We ran v2-sregTM on Zn3CuS4 (P-43m, #215) (under uniaxial strain of +1% in the [111] direction) and found that its density of states within about 0.2 eV of the Fermi level is 0.634 states/eV per atom.

When WC (P6_3/mmc, #194) is calculated with GGA-PBEsol, the density of states within about 0.2 eV of the Fermi level is 0.280 states/eV per atom, the mean Fermi velocity is 3.615 10⁵ m/s and the energy relative to the P4/nmm structure is -221.8 meV/atom.

When TiVMo2N2 (Amm2) is calculated with LDA, the density of states within about 0.2 eV of the Fermi level is 0.646 states/eV per atom.

When Sc4Al3Ge (Pmm2, #25) is calculated with r²SCAN, the density of states within about 0.2 eV of the Fermi level is 0.830 states/eV per atom.

We ran r²SCAN+rVV10 on NbMo2S3Se3 (P3m1, #156) and found that its density of states within about 0.2 eV of the Fermi level is 0.303 states/eV per atom.

When Mo2RhPt (Cmmm, #65) is calculated with GGA-PBEsol, the density of states within about 0.2 eV of the Fermi level is 0.754 states/eV per atom, the mean Fermi velocity is 4.524 10⁵ m/s, the shear modulus (Hill average) is 168.0 GPa, the Young's modulus (Hill average) is 424.4 GPa, the Poisson's ratio (Hill average) is 0.263 and the longitudinal speed of sound in a polycrystal is 6.125 km/s.

When LaCr2Si2 (I4/mmm) is calculated with TASK (remark: not the ground state), the density of states within about 0.2 eV of the Fermi level is 0.483 states/eV per atom and the largest spin moment on one atom is 3.222 μB.

When SrCa3Ir2Ag2N2 (Fmmm, #69) is calculated with vdW-DF2, the density of states within about 0.2 eV of the Fermi level is 0.418 states/eV per atom.

We ran AM05 on BaCuSO (Pmmm) (+1.5% uniaxial strain along [001]) and found that its density of states within about 0.2 eV of the Fermi level is 0.459 states/eV per atom and its mean Fermi velocity is 4.057 10⁵ m/s.

When Mg2Sc2Cu (I4/mmm, #139) is calculated with HSE, the density of states within about 0.2 eV of the Fermi level is 0.365 states/eV per atom.

When Sc4AgMg2In (R-3m, #166) is calculated with r²SCAN, the density of states within about 0.2 eV of the Fermi level is 0.808 states/eV per atom.

When Zr2Ti4GeAs2 (Amm2, #38) (at 1.5 GPa) is calculated with WC, the density of states within about 0.2 eV of the Fermi level is 0.540 states/eV per atom.

We ran PBEsol+SOC on MnIr2Zn (P4/mmm, #123) (remark: not the ground state) and found that its density of states within about 0.2 eV of the Fermi level is 0.798 states/eV per atom, its largest spin moment on one atom is 0.788 μB and its largest orbital moment on one atom, in size is 0.029 μB.

When HfZrSeTe5 (Pm, #6) is calculated with rev-vdW-DF2, the density of states within about 0.2 eV of the Fermi level is 0.296 states/eV per atom.

When V4CrCo3 (P4/mmm, #123) is calculated with GGA-PBEsol, the density of states within about 0.2 eV of the Fermi level is 0.990 states/eV per atom, the spin polarisation near the Fermi level is 51.91 % and the largest spin moment on one atom is 1.202 μB.

When AgCuBi (I4/mmm, #139) is calculated with SCAN+rVV10, the density of states within about 0.2 eV of the Fermi level is 0.413 states/eV per atom.

When Zr4Te5S (C2/m, #12) (biaxially strained by +3% in the (010) plane, cell otherwise fixed) is calculated with GGA-PBEsol (remark: doubtful), the density of states within about 0.2 eV of the Fermi level is 0.361 states/eV per atom.

We ran GGA-PBEsol on B19 MoRh (Pmma, #51) ((100) plane strained biaxially by -1%) and found that its density of states within about 0.2 eV of the Fermi level is 0.754 states/eV per atom, its mean Fermi velocity is 5.317 10⁵ m/s, its energy relative to the unstrained cell is 5.833 meV/atom and its mean in-plane stress, positive in tension is -6.194 GPa.

When TiMoPtSi3 (Amm2, #38) is calculated with GGA-PBEsol, the density of states within about 0.2 eV of the Fermi level is 0.577 states/eV per atom.

When LaGd2SnO (P4/mmm, #123) is calculated with GGA-PBEsol (remark: not the ground state), the density of states within about 0.2 eV of the Fermi level is 1.209 states/eV per atom, the spin polarisation near the Fermi level is -24.47 % and the largest spin moment on one atom is 6.794 μB.

When WRu6 (C2/m) (on the lattice of WMo6) is calculated with WC, the density of states within about 0.2 eV of the Fermi level is 1.144 states/eV per atom.

When a sheet of Ge2S3Te (-0.8% biaxial strain in its plane) is calculated with WC, the density of states within about 0.2 eV of the Fermi level is 0.249 states/eV per atom.

We ran r²SCAN+D3(BJ)-ATM on Sc5SeP4 (R-3m, #166) and found that its density of states within about 0.2 eV of the Fermi level is 0.213 states/eV per atom.

We ran GGA-PBEsol on VAu7 (I4/mmm) (on the lattice of VPd7) and found that its density of states within about 0.2 eV of the Fermi level is 0.568 states/eV per atom, its spin polarisation near the Fermi level is 47.55 % and its largest spin moment on one atom is 1.854 μB.